Calculated properties

* trigonal SnAl2Ru3 (P-3m1): DFT (r2SCAN) DOS near E_F (about ±0.2 eV) 0.589 states/eV per atom